formula; symmetry; system; theory; remark; result
ZrRu2Si2; I4/mmm, #139; -; PET-OMat-S (machine-learned potential); -; cell volume per atom 15.7 Å3/atom
B4PAsSb2; Amm2; +1.5% biaxial strain in the (010) plane, other dimensions held; B3LYP; -; theoretical lowest direct band-gap energy E_dir 1.983 eV
Pt10GaSn; P-1, #2; -; PET-OMat-S (machine-learned potential); -; "Hill shear modulus 26.96 GPa; aggregate Young's modulus Y (VRH) 77.63 GPa; highest Γ-point phonon frequency of the simulation cell 177.1 cm^-1; ΔE_mix vs. C2/m Pt5Sn and C2/m Pt5Ga 4.629 meV/atom; VRH Poisson's ratio 0.440; polycrystalline longitudinal sound velocity 3.671 km/s"
Hf2Sn2SeS; P4mm; -; PBEsol; -; lowest Γ-point phonon frequency excluding acoustic modes (imaginary reported as negative) 62.44 cm^-1
CsRb4AgO2Te; P4/mmm, #123; -; MACE-MPA-0 (machine-learned potential); -; cell volume per atom 36.1 Å3/atom
Al2B3P4As; R3m, #160; -; PBEsol; doubtful: the gap is so narrow that the bands may be inverted; mh* (harmonic average over directions) 0.398 m_0
TaTiC; Cm, #8; -; PET-OMat-S (machine-learned potential); without LO-TO splitting; top zone-centre optical mode 699 cm^-1
Mn2PtGe; P4/mmm, #123; -; AM05; -; lowest Γ-point phonon frequency excluding acoustic modes (imaginary reported as negative) 135.5 cm^-1
FrRuCl2F4; P-1; -; PBEsol+SOC; "not the ground state; doubtful: the cell and its end members may not have kept one structure"; ΔE_mix vs. R-3 FrRuF6 and R-3 FrRuCl6 6.857 meV/atom
zircon-type LaVO4; -; -; PET-OMat-S (machine-learned potential); -; "direction-averaged lattice contribution to the thermal conductivity at room temperature 6.330 W m⁻¹ K⁻¹; lattice thermal conductivity perpendicular to the c axis at room temperature 5.231 W m⁻¹ K⁻¹; phonon thermal conductivity along the c-axis at room temperature 8.526 W m⁻¹ K⁻¹; direction-averaged lattice contribution to the thermal conductivity at room temperature with every element isotopically pure 6.338 W m⁻¹ K⁻¹"
YGa3; Pm-3m, #221; -; PET-OMAD-S (machine-learned potential); -; bulk modulus B 76 GPa
Sn2NbTe6; C2/m, #12; -; rVV10; -; "density 6.314 g/cm3; nearest-neighbor distance averaged over all atoms 2.917 Å; cell length a 14.78 Å; unit cell dimension b 4.019 Å; c lattice constant 9.778 Å; angle between the a and c axes of the conventional cell 97.14 degrees"
BaAgZn6; P4/mmm; -; r2SCAN; doubtful; density of electronic states g(E) within roughly 0.2 eV on either side of the Fermi level 0.451 states/eV per atom
Cd3HgSeTe3; R3m, #160; -; HISS; -; lowest Γ-point phonon frequency excluding acoustic modes (imaginary reported as negative) 23.28 cm^-1
Ba2Ca2IBr7; Cm, #8; -; rev-vdW-DF2; -; conduction-band effective mass 0.39 m_0
TiMoSi2; C2/m; -; PET-MAD-S 1.6 (machine-learned potential); -; bulk modulus B 156 GPa
NaCd2InSe3S; Cm, #8; -; PBEsol; -; cell volume per atom 28.1 Å3/atom
BeCdO2; I-42d; -; G0W0+BSE; -; 589 nm refractive index with excitonic contributions included 2.143
TiTa2Nb3; P4/mmm, #123; -1.5% uniaxial deformation along [110]; PBEsol; -; cell volume per atom 17.3 Å3/atom
CaZn3SeTe3; R3m, #160; +1.6% (0001) biaxial strain, out-of-plane dimension fixed; r2SCAN+D3(BJ)-ATM; -; theoretical lowest direct band-gap energy E_dir 1.706 eV
TaRu2Ti; Fm-3m, #225; -; PBEsol; -; "density of electronic states g(E) within roughly 0.2 eV on either side of the Fermi level 0.984 states/eV per atom; ⟨vF⟩ 3.285 10⁵ m/s; Hill shear modulus 80.49 GPa; aggregate Young's modulus Y (VRH) 218.5 GPa; C11 340.6 GPa; C12 212.8 GPa"
B2PSb; R3m, #160; at 12 gigapascals; r2SCAN; -; theoretical lowest direct band-gap energy E_dir 2.037 eV
Bi4SSeTe4; Cm; -; SevenNet-0+D3(BJ) (machine-learned potential); -; "Hill shear modulus 11.58 GPa; aggregate Young's modulus Y (VRH) 31.67 GPa; highest Γ-point phonon frequency of the simulation cell 200.9 cm^-1; VRH Poisson's ratio 0.367"
Cd4SrO5; I4/m; -; PET-MAD-S 1.6 (machine-learned potential); -; "C44 50.68 GPa; VRH Poisson's ratio 0.313; polycrystalline longitudinal sound velocity 5.139 km/s; speed of sound (shear waves, polycrystal) 2.682 km/s; Debye characteristic temperature from elastic data 372.7 K"